Simulation summary

Compound, Space group, System, Theory, Remark, Result
Ni₂Pd₂TiHf₂As₄, Pm, -, SG4, -, mean atomic volume 16 A^3/atom
Sc₆AsP₂Sb₃, C2/m, "neutral interstitial O atom (Oᵢ), 36 atoms per supercell", BEEF-vdW, -, D(E) averaged from about 0.4 eV below to about 0.4 eV above EF 0.277 states/eV per atom
SrCa2Mg2Ga2, R-3m, "(11-20) surface, 4.8 Å film", r2SCAN, -, D(E) averaged from about 0.2 eV below to about 0.2 eV above EF 0.744 states/eV per atom
NiSrSi₂(10-10) slab, R-3m, film thickness 6.7 Å, HSE06, doubtful: it includes the strain energy of another functional's geometry, surface energy σ 1.3 J/m^2
In3AlP4, I-42m, "neutral In vacancy (site 2 of 2), 32-atom cell", TASK, doubtful, total magnetization of the cell 0.185 Bohr magnetons; largest atomic spin magnetic moment 0.021 Bohr magnetons
Heusler Co₂MnSi, -, "Ga substitutional on Si (GaSi), 1/8 substitution", r2SCAN, -, substitutional energy 0.9 eV
GeSiC₃, Cm, -, r2SCAN, -, cell length a 5.212 Å; lattice parameter b 16.13 Å; cell length c 2.808 Å
InGeTe₃(100) slab, P2₁/m, film thickness 11.1 Å, optB86b-vdW, doubtful: it includes the strain energy of another functional's geometry, surface energy σ 0.3 J/m^2
Ir₃Ru, C2/m, "Au substitutional on Ir (AuIr) (site 3 of 3), 1/24 substitution", OFR2, doubtful: it includes the strain energy of another functional's geometry, substitutional energy 1.3 eV
Pd₂Pt₄Mg₂B(101) slab, I4/mmm, film thickness 13.9 Å, PBEsol, -, theoretical Eg 0.0 eV
Co₂LaSiP, I4mm, "neutral interstitial O atom (Oᵢ), 25 atoms per supercell", HSE06, -, D(E) averaged from about 0.4 eV below to about 0.4 eV above EF 0.305 states/eV per atom; spin polarisation in the vicinity of the Fermi level -4.07 %; total magnetization of the cell 10.33 Bohr magnetons; largest atomic spin magnetic moment 1.444 Bohr magnetons
GaInAs₂, Pmm2, "S substitutional on As (SAs) (next to 3 Ga and 1 In), 1/12 substitution", HSE06, doubtful, substitutional energy 0.5 eV
ZnCoFe(110) slab, I4mm, film thickness 10.1 Å, TM, -, WF 4.9 eV
AuCu2Zn, Pmm2, "(110) surface, 4.3 Å film", HSE12s, doubtful, WF 4.5 eV
Ga₃In₅Se₅S₃, P3m1, "neutral Ga monovacancy (VGa) (site 1 of 3), 48 atoms per supercell", r²SCAN+D3(BJ), -, theoretical widest DOS gap near the Fermi level EF 0.205 eV
Hf2NbTe2, I4/mmm, "neutral Hf-on-Te antisite, 25-atom cell, from the pure elements", r²SCAN+D3(BJ), -, E_form 3.2 eV